DFT results

formula & space group & system & theory & remark & result \\
\hline
a shorted capacitor of wurtzite Al0.67Sc0.33N (0001) between Mo(110) electrodes & - & 8 cation planes thick, ordered alloy with zigzag chains of the rarer cation, bcc Mo strained to fit the film, abrupt single-domain model, with Hf in place of all the outermost cations at its top interface, polarized toward the top interface, at the interface that the polarization points away from & r2SCAN+rVV10 & not checked against measurements & areal density of contacts from the film's N to the electrode's Mo 19.3 per nm²; shortest length of contacts from the film's N to the electrode's Mo 2.07 Å; mean length of contacts from the film's N to the electrode's Mo 2.33 Å; areal density of contacts from the film's Al to the electrode's Mo 13.3 per nm²; shortest length of contacts from the film's Al to the electrode's Mo 2.66 Å; mean length of contacts from the film's Al to the electrode's Mo 2.92 Å \\
Co & Fm-3m & in tension along [111], other stresses relaxed & PBEsol & past the first instability in PBEsol & shortest Co-Co distance (among the unstrained crystal's neighbours, at the highest stress) 2.38 Å; longest Co-Co distance (among the unstrained crystal's neighbours, at the highest stress) 2.86 Å \\
perovskite-type KTaO$_3$ & - & (110)-oriented film under -2% biaxial strain, Amm2 phase, pseudocubic axes with a ≤ b & PBEsol & the same calculation in PBEsol on the r2SCAN+rVV10 structure missed its lab check & optical permittivity along a 5.45; optical permittivity along b 5.45; optical permittivity along c 5.39 \\
transition state of the first step in aqueous-phase Ga-N cleavage of the GaN model compound Ga(OH)F(H$_2$O)-NHGa(OH)$_2$(H$_2$O) by HF plus H$_3$O⁺ & - & 3 further explicit waters, etchant at 1 mol/L, its parts already together, a path on which the metal first binds the new group; at this point: Ga-F forms & B3LYP-D4/C-PCM & - & Ga-N distance (bond to the leaving group) 1.956 Å; magnitude of the imaginary frequency 78 cm-1; Ga-F distance (forming bond) 2.818 Å; angle between the forming bond and the bond to the leaving group 78 degrees \\
Ru(chd)(CO) adsorbed on Al/Ru-terminated RuAl(110) & - & chd: 1,3-cyclohexadiene & rev-vdW-DF2 & - & longest Ru-C bond length within the adsorbate 2.23 Å; longest C-C bond length within the adsorbate 1.54 Å; C-O bond length within the adsorbate 1.24 Å \\
diamond cubic Si & Fd$\bar{3}$m, no. 227 & S-Bi pair (S$_{Si}$–Bi$_{Si}$), spin-1/2 center with charge 0, near-Cs symmetry & r2SCAN on HSE06 geometries & probably depends on the cell's size & net spin on all the Bi atoms 0.01 electrons; net spin on all the S atoms 0.03 electrons; net spin on all the Si atoms 0.96 electrons \\
O* on Al/Rh-terminated RhAl(110) bearing 5.9 O* per nm² & - & A = 1.01 nm² & rev-vdW-DF2 & this method missed its lab check on clean surfaces & formation energy (against H2O(g) and H2(g)) -0.52 eV; change in adsorption energy from the clean surface (positive if weaker) 0.04 eV \\
hydroxyl-covered m-HfO$_2$($\bar{1}$11) with terminal OH at 2.3/nm², bridging OH at 2.3/nm² and H$_2$O at 2.3/nm² & - & Cl atom (bonded to Hf; accepting 2 H bonds from O) of intact adsorbed HfCl4, areal coverage of 0.76 per square nanometer & r2SCAN+rVV10 & a bond of the surface opens & bond length Cl-Hf 2.43 Å; shortest hydrogen-bond length from H to its acceptor (accepted from O) 2.12 Å; height above the adsorbate-free surface's top heavy atom 0.9 Å \\
(0001)-oriented β-Si$_3$N$_4$ with 6.0 NH$_2$ and 6.0 NH surface species per nm² & - & band of the Si-N stretch of NH2 bonded to Si (3 modes per cell) at the reacting site before the step N-H* + RuCp2 → N-Ru(C5H5)* + CpH, simulation cell of 1.5 nm² & HSE06-D3(BJ) & - & mean length of the stretching bonds 1.724 Å \\
wurtzite GaN & P6$_3$mc, no. 186 & Mn-F pair (Mn$_{Ga}$–F$_{N}$), charge +2, spin 2, about Cs symmetry, nucleus: Ga with 4 N at 1.93 to 1.97 Å, 3.02 Å from the atom with the most spin, mean of 2 alike & HSE06 & - & quadrupole coupling eQVzz/h of ⁶⁹Ga 9.62 MHz; field-gradient asymmetry η 0.75; net spin on the atom (in its Voronoi cell) 0.010 electrons; net s spin on the atom (in its PAW sphere) 0.003 electrons; net p spin on the atom (in its PAW sphere) 0.005 electrons; net d spin on the atom (in its PAW sphere) 0.002 electrons \\
solid Hf(C14H25N2)2(NMe2)2 (C14H25N2 has SMILES CC(=NC1CCCCC1)[N-]C1CCCCC1) & - & molecular crystal, space group P21/c, 4 formula units per primitive cell, hypothetical packing copied from the Zr analogue & r2SCAN+rVV10//rev-vdW-DF2 & the same calculation in rev-vdW-DF2 missed its lab check on differences between like compounds & static sublimation energy (no vibrations) 188.3 kJ/mol; sublimation enthalpy at 298 K (estimated as the static energy minus 2RT) 183.4 kJ/mol \\
van der Waals bilayer of monolayer GaSe-type InS on polar monolayer α-In$_2$Se$_3$-type In$_2$S$_3$ & - & 1×1 on 1×1, lattice matched by straining the polar layer, dipole pointing to the GaSe-type InS on the 4-coordinated-metal side & rev-vdW-DF2 with spin-orbit coupling & not checked against measurements & valence band maximum relative to the vacuum above (at 0.29 of the way from Γ to M) -5.753 eV; share of the valence band maximum on layer 1 from the bottom 100 %; share of the valence band maximum on layer 2 from the bottom 0.00 %; conduction band minimum relative to the vacuum above (at Γ) -4.964 eV; share of the conduction band minimum on layer 1 from the bottom 33 %; share of the conduction band minimum on layer 2 from the bottom 67 % \\